{"compound": "Hf4TiN5", "space_group": "R-3m", "method": "SevenNet-l3i5 (machine-learned potential)", "Hill-averaged shear modulus G_H [GPa]": 118.0, "Young's modulus E in the Hill approximation [GPa]": 307.5, "elastic stiffness constant C11 [GPa]": 402.3, "elastic stiffness constant C12 [GPa]": 176.4, "elastic stiffness constant C13 [GPa]": 196.4, "elastic stiffness constant C33 [GPa]": 393.6}